Q: What does RPBE ΔSCF on r2SCAN+rVV10 geometries give for a Co atom (in C6H5CoO; bonded to 6 C, and to Ti of the surface) of the adsorbed product of the step CoCp(CO)2 → Co(C5H5)(CO)* + CO* on clean TiN(100) slab (at a coverage of 0.86/nm²) (remark: not checked against measurements; the product may have lower forms; less sure for a transition metal in a compound)?
A: The core-level Co 2p3/2 binding-energy shift (relative to Co bonded to 7 C in gaseous CoCp(CO)2, after adding the adsorbate-free surface's work function) is -4.96 eV.

Task: estimate the DFT-HSE06 result for the H-H pair (H_{i}–H_{i}) in zirconium orthosilicate (ZrSiO4) [I4_1/amd] (charge +1, spin 1/2, about C1 symmetry, nucleus: Zr with 8 O at 2.16 to 2.49 Å, with the most spin) (remark: hardly checked against measurements for such a metal; this charge is never the stable one; much of the isotropic part may be the PAW potential's error; the isotropic part is numerically unsure by about 3 MHz; the orbital term is left out, and may be large; the isotropic part lacks core polarization).
Answer: smallest-magnitude principal value of the ⁹¹Zr hyperfine tensor 116 MHz, zirconium-91 principal hyperfine coupling (intermediate in magnitude) 148 MHz and A(⁹¹Zr) principal value (largest in magnitude) 208 MHz

Task: estimate the DFT-HSE06 result for the Ga-Ga pair (Ga_{Si}–Ga_{Si}) in 4H-carborundum [P6_3mc] (4H polytype, charge -1, spin 1/2, on the hexagonal site of Si and the hexagonal site of Si, about Cs symmetry, nucleus: Si with 4 C at 1.85 to 1.90 Å, 3.56 Å from the atom with the most spin, mean of 2 alike) (remark: the isotropic part lacks core polarization).
Answer: smallest-magnitude principal value of the ²⁹Si hyperfine tensor 8.27 MHz, ²⁹Si hyperfine parameter A_2 (principal values ordered by magnitude) 8.65 MHz and largest-magnitude principal value of the ²⁹Si hyperfine tensor 9.00 MHz

Task: estimate the ωB97M(2) with measured sublimation enthalpies result for the reaction Cu(hfac)(cod)(g) + Al(CH3)3(g) → Cu(s) + Al(hfac)(CH3)2(g) + cod(g) + CH3(g) (cod: 1,5-cyclooctadiene, hfac: hexafluoroacetylacetonate) (remark: the same calculation in ωB97M-V missed its lab check).
Answer: ΔH_r at 298 K 0.15 eV

Task: estimate the r2SCAN on HSE06 geometries result for substitutional Zn on the Sn site (Zn_{Sn}) in tetragonal rutile stannic oxide (charge -1, spin 1/2, about Cs symmetry, nucleus: Sn with 6 O at 2.01 to 2.08 Å, 4.69 Å from the atom with the most spin).
Answer: Voronoi spin population of the atom -0.001 electrons

Task: estimate the optB86b-vdW on r2SCAN geometries result for Fe migration by the vacancy mechanism in IrAl [Pm-3m] (on Al's site, paired with a vacancy of Al) (remark: not checked against measurements; activation energies built on it missed their lab check).
Answer: E_m (3D) 2.64 eV and highest saddle-point energy for solute jumps, relative to the most stable solute–vacancy pair 2.64 eV

Task: estimate the r2SCAN ΔSCF on r2SCAN+rVV10 geometries result for a C atom (in C10H26MoN3O; bonded to 3 H and C; one of 6 alike) of the adsorbed product of the step O-Mo(NtBu)2(NMe2)* + H2O → O-Mo(NtBu)(NHtBu)(NMe2)(OH)* (earlier: Mo(NtBu)2(NMe2)2 binds at O-H and loses NMe2 as HNMe2) on α-cristobalite SiO2(101) slab with single (Q3) silanols at a coverage of 4.9 nm⁻² (at a coverage of 0.61/nm²) (remark: its lab check passed, but had no case like this; the product may have lower forms).
Answer: C 1s BE (vs. E_vac of the adsorbate-free surface, one-point calibration to experiment) 290.48 eV

Q: What does HSE06+D3(BJ) give for a near-interface oxygen vacancy in the a-Al2O3/SnO(001) stack (d = 0.8 Å from interface 2 into a-Al2O3, local coordination 2 × Al) (remark: one site in one model; shallow levels aren't counted)?
A: The sole stable charge state within the SnO band gap is 0.00 e.

Task: estimate the HSE06-D3(BJ) on r2SCAN+rVV10 geometries result for a bilayer of α-In2Se3-type In2Te3 (fourfold side down) midway between AbBcA BaAcB and AbBcA CbBaC stacking (bottom-up stacking notation, uppercase anions) (remark: not checked against measurements; a layer's own planes slip at some shifts, so it may keep its form only by symmetry; sensitive to the layer spacing, which this method didn't relax).
Answer: relative stacking energy, referenced to AbBcA BaAcB 40.23 meV per unit cell

Q: What does DFT-HSE06 give for Y on Zr's site next to Y on Zr's site in HfZrO4 [Pc] (polar orthorhombic phase, Hf and Zr in alternate (001) planes, charge -1, spin 1/2, about C1 symmetry, nucleus: O with 2 Hf at 2.10 to 2.17 Å, 1 O at 2.38 Å and 1 Y at 2.40 Å, with the most spin) (remark: this charge is never the stable one)?
A: The p contribution to the site's PAW-sphere spin magnetisation is 0.568 electrons.

Task: estimate the DD-PBE0 on HSE06 geometries result for the vacancy-H pair (V_{B}–H_{i}) in c-boron nitride (charge +1, spin 3/2, about C3v symmetry, nucleus: N with 4 B at 1.56 to 1.57 Å, 2.41 Å from the atom with the most spin, mean of 6 alike) (remark: a state with opposed spins is lower; not HSE06's ground state).
Answer: isotropic part of the nitrogen-14 hyperfine tensor 2.40 MHz, nitrogen-14 anisotropic hyperfine parameter (A∥ − a)/2 1.18 MHz, quadrupolar coupling constant C_Q for nitrogen-14 0.45 MHz and Voronoi spin population of the atom 0.054 electrons

Task: estimate the TASK on r2SCAN geometries result for Zn2SnO4 (P4122) with In on 6.25% of the Zn sites (1.5×10²¹ cm⁻³) (periodic array of neutral dopants, site beside 6 O, at the undoped r2SCAN lattice, site symmetry 2, no spin-orbit coupling) (remark: the same calculation in HSE06 missed its lab check; another form is close in energy, and other methods may prefer it).
Answer: shift of the absorption onset to higher energy on filling the rigid bands of the undoped host with as many electrons 1.284 eV, optical mass m_opt of the unperturbed host bands filled to the same electron concentration 0.487 m_0 and unscreened intraband plasma energy ħω_p of the dopant-free host with the Fermi level rigidly shifted to the same electron density 2.09 eV

Task: estimate the r2SCAN ΔSCF on r2SCAN+rVV10 geometries result for a C atom (in C4H10Ga; bonded to 2 H, C and Ga; C-C 1.53 Å, C-Ga 1.98 Å) of the adsorbed product of the step O-H* + GaEt3 → O-GaEt2* + C2H6 on hydroxylated cubic bixbyite In2O3(111) (3.4 bridging OH/nm²) (at a coverage of 0.56/nm²) (remark: not checked against measurements; the product may have lower forms).
Answer: core-level C 1s binding-energy shift relative to C bonded to 2 H, C and Ga in gaseous GaEt3 -1.21 eV, initial-state contribution to the C 1s core-level shift relative to C bonded to 2 H, C and Ga in gas-phase GaEt3 -0.29 eV and final-state (screening) part of the C 1s shift (relative to C bonded to 2 H, C and Ga in gaseous GaEt3) -0.92 eV

Q: What does LAK on r2SCAN geometries give for a Zn atom (with a share of the trapped electrons; neighbours O at 1.98, 1.99 and 2.04 Å; nearest metal In at 2.57 Å; 1.54 Å from the defect) at an O vacancy (charge 0; the missing O was bonded to 2 In and 2 Zn; nearest metals Zn at 1.5 Å, In at 1.9 Å, In at 2.3 Å, Zn at 2.3 Å and Zn at 3.5 Å) in amorphous mixed oxide of indium, gallium and zinc in the atomic proportions 3:1:1 (remark: such values missed their lab check; a learned potential made the glass; it may ionize in a larger cell)?
A: The ⁶⁷Zn quadrupolar coupling constant C_Q is -11.0 MHz and the quadrupolar asymmetry is 0.68.

Q: What does r2SCAN+rVV10 give for a shorted capacitor of polar (Pca21) Hf0.5Zr0.5O2 (111) between Ir(111) electrodes (6 cation planes thick, ordered alloy, fcc Ir strained to fit the film, abrupt single-domain model, polarization counted from cubic fluorite, with 1/2 O removed and 1/2 N added for each outermost cation at its top interface, polarized away from the top interface) (remark: the same calculation in HSE06 missed its lab check)?
A: The n-type SBH (polarization away from the interface) is 1.99 eV, the φ_Bn at the interface where P points from the film into the electrode is 2.29 eV, the hole barrier Φ_h at the interface with negative bound polarization charge is 2.60 eV and the Schottky barrier for holes Φ_Bp (P toward the contact) is 2.30 eV.

Q: What does DFT-r2SCAN give for a Ga atom (bonded to 5 O; 3.42 Å from the defect) at interstitial H (charge -1; as H on metal; nearest metals In at 1.8 Å, In at 3.0 Å, Ga at 3.1 Å, Ga at 3.2 Å and Ga at 3.2 Å) in amorphous mixed oxide of indium, gallium and zinc in the atomic proportions 1:4:1 (remark: such values missed their lab check; a learned potential made the glass; usually not the lowest form at this charge; includes a lasting rearrangement of the glass)?
A: The ⁷¹Ga quadrupolar coupling constant C_Q is 10.8 MHz and the quadrupolar asymmetry is 0.61.

Task: estimate the r2SCAN ΔSCF on r2SCAN+rVV10 geometries result for a C atom (in C11H22HfN3; bonded to 2 C and Hf, and to Si of the surface) of reacted HfCp(NMe2)3 (split into C11H22HfN3 (on N and Si) and H (on N)) on clean (0001) surface of β-Si3N4 (at a coverage of 0.67/nm²) (remark: not checked against measurements; the surface is metastable, as it has a lower form; other products may be lower).
Answer: carbon 1s core-electron binding energy shift (ΔCEBE) relative to C bonded to H, 2 C and Hf in tris(dimethylamino)cyclopentadienyl hafnium vapor -0.27 eV, initial-state part of the C 1s shift (relative to C bonded to H, 2 C and Hf in gaseous HfCp(NMe2)3) 1.03 eV and screening contribution to the C 1s CLS vs. C bonded to H, 2 C and Hf in gas-phase CpHf(NMe2)3 -1.30 eV

Q: What does LAK on r2SCAN geometries give for GaAs (space group F-43m) doped with Hf to 1.4×10²¹ cm⁻³ (6.25% substitution of Ga) (neutral dopants in a periodic supercell, undoped r2SCAN lattice parameters, without SOC) (remark: not checked against measurements)?
A: The rms electron–impurity matrix element times supercell volume at momentum transfer 1.11 Å⁻¹, 0.41 eV from the band edge is 68 eV Å³.

Q: What does ωB97M-V/SMD//B3LYP-D4 give for the TS1 structure for attack of HF on ScCl2(H2O)-OSc(OH)2(H2O) (a molecular model of Sc2O3) leading to Sc–O cleavage in water (3 further explicit waters, etchant at 1 mol/L, a path on which the metal first binds the new group; at this point: Sc-F forms)?
A: The Wiberg bond order between the central Sc and the leaving O is 0.47, the IAO net charge q(Sc) of the central atom is 1.17 e, the intrinsic atomic orbital (IAO) charge of the departing oxygen is -0.82 e and the Sc-F Wiberg bond order (forming bond) is 0.10.

Q: What does rev-vdW-DF2 give for the band of the symmetric C-H stretch of CH3 bonded to O (one mode per cell) at the reacting site before the step OMe* → O* + CH3* (earlier: OMe is adsorbed alone) on bare molybdenum (110) substrate (1.1 nm² supercell) (remark: such values missed their lab check in r2SCAN+rVV10)?
A: The wave number (harmonic) is 2925 1/cm.

Task: estimate the harmonic transition-state theory on optB88-vdW//rev-vdW-DF2 result for the reaction CH3C(O)CHC(CH2)O* → CH2C(O)CHC(CH2)O* + H* on Rh(100) (remark: the same calculation in rev-vdW-DF2 missed its lab check on barriers).
Answer: log10 k_f(200 °C) in s⁻¹ 10.5, log10 k_f(300 °C) in s⁻¹ 10.9, log10 k_f(400 °C) in s⁻¹ 11.2 and base-10 logarithm of the per-site reverse rate constant in s⁻¹ at 300 °C and unit coverages 6.5

Q: What does DFT-r2SCAN give for Er-substituted polar orthorhombic ZrO2 with Er on 6.25% of cation sites and 1.56% of the O sites vacant to compensate it ((111) layer under equibiaxial strain of -2%, one Zr30Er2O63 special quasi-random cell, domain-wall-free switching through Pbcm with oxygen displaced across the cation layers) (remark: the same calculation in r2SCAN+rVV10 missed its lab check; real films switch at far lower fields)?
A: The intrinsic coercive field for forward switching, from the steepest slope of the energy path is 14.8 MV/cm and the theoretical intrinsic coercivity from the steepest slope of the polarization-reversal path, backward is 13.7 MV/cm.

Task: estimate the r2SCAN + Landauer transport result for interstitial O at the asymmetric 35.4° grain boundary (1 -4 1)/(-11 -4 5) (Σ27) in fcc Ir (site ranked 40 of 123 from the most stable by a learned potential, 1.06 solute atoms per nm²) (remark: this method missed its lab check on pure metals' clean boundaries; the solute changed the boundary's structure).
Answer: Δγ_GB (specific resistance change from the clean GB) 0.034 fΩ m², area-specific resistance 0.656 fΩ m², mean reflection coefficient for electrons arriving from the (1 -4 1) grain 57.6 %, mean reflection coefficient for electrons arriving from the (-11 -4 5) grain 56.8 % and Landauer G/A 0.8715 ×10¹⁵ S/m²

Task: estimate the r2SCAN on r2SCAN+rVV10 geometries result for an Al atom (bonded to 3 N, and to Co of the surface) of intact adsorbed Al(NMe2)3 on bare CoSi2(111), ending in a Si-Co-Si trilayer (coverage 0.91 per nm²).
Answer: ground-state Bader charge of Al 2.27 e, Bader charge of Al with the core hole (hole charge included) 1.84 e and Bader electrons gained by the adsorbate upon core-hole creation (overestimates the charge transfer) 1.21

Task: estimate the rev-vdW-DF2 result for H2* → 2 H* on Si-terminated Mo3Si(110) at 8.9 Si nm⁻² precoverage (1.35 nm² surface supercell) (remark: not checked against measurements).
Answer: ΔE_r (each adsorbed species calculated separately) -0.73 eV

Q: What does HSE06 on r2SCAN+rVV10 geometries give for B3-type AlN with cation-site occupancies of 8.33% Ga and 8.33% Gd (stress-free, Al40Ga4Gd4N48 SQS supercell, one configuration) (remark: this method missed its lab check; 4f levels left out)?
A: The calculated E_g (counting any defect levels) is 4.22 eV.

Q: What does binary-encounter-Bethe (BEB) theory on G0W0 levels//ωB97X-D3(BJ) give for gaseous Mg(iPr)2 (name: diisopropylmagnesium) (remark: this method missed its lab check)?
A: The maximum total electron-impact ionization cross section is 22.3 Å².

Task: estimate the DFT-r2SCAN result for substitutional niobium on an nickel site in a-Ni55W45 (mean of the per-site values) (remark: not checked against measurements; a learned potential made the glass; only 1 site gave a value; sites were chosen for an easy hop of the host's atom).
Answer: migration barrier into a neighboring Ni vacancy 0.08 eV

Q: What does transition-state theory on ωB97M-V//r2SCAN+rVV10 give for the reaction GeH3* → GeH* + H2(g) (elimination from an adsorbed fragment; the group's H leaves with one of its own H atoms) at two bonded surface atoms (Ge-GeH3 and Ge-H) on otherwise H-covered Ge(110) (1.36 nm² cell) (remark: not checked against measurements; a higher saddle may lie on the way; a lower path may exist; the surface rearranged as it relaxed)?
A: The log10(k/s⁻¹) at 300 °C is -2.4, the log10(k/s⁻¹) at 400 °C is -0.1 and the log10(k/s⁻¹) at 500 °C is 1.7.

Q: What does r2SCAN ΔSCF on r2SCAN+rVV10 geometries give for an N atom (bonded to 2 C and Si) of intact adsorbed SiH(NMe2)3 on clean m-ZrO2(-111) (at a coverage of 0.75/nm²) (remark: its lab check passed, but had no case like this)?
A: The N 1s BE (vs. E_vac of the adsorbate-free surface, one-point calibration to experiment) is 403.02 eV.

Task: estimate the r2SCAN+rVV10 result for the reaction O-AlMe(OiPr)* + N2O → O-Al(OMe)(OiPr)* + N2 (oxidant's insertion; following O-H* + AlMe2(OiPr) → O-AlMe(OiPr)* + CH4; the grafted Al is bonded to one O and one OH of the surface) on hydroxylated α-Al2O3(0001) (15.3 bridging OH nm⁻²) (1.37 nm² surface cell).
Answer: TS bond length of the new Al-O bond 1.89 Å, TS bond length of the new C-O bond 2.25 Å, saddle-point distance R(Al···C) of the bond broken in the reaction 2.17 Å, saddle-point distance R(O···N) of the bond broken in the reaction 1.46 Å and lower bound on the imaginary frequency of the transition state 688 1/cm

Q: What does rev-vdW-DF2 give for the reaction Ni(CH2CHCH2)2* → Ni(CH2CHCH2)(CH2CHCH)* + H* on Ni/Si-terminated NiSi(111) precovered with 7.8 Ni per nm² (1.16 nm² cell) (remark: this method missed its lab check on clean surfaces' barriers; an adsorbed state may be short-lived; the barrier may be far too high, as the path may not begin at the reactant's lowest pose; a lower path, on which other bonds change too, may exist)?
A: The energy barrier for the surface reaction from the adsorbed initial state is 1.14 eV.